According to PBE+D3(BJ), a 2D sheet of Bi2Sb4Se6Te3 (C2/m, #12) (thickness of 2 layers) has an ionization energy of 5.22 eV.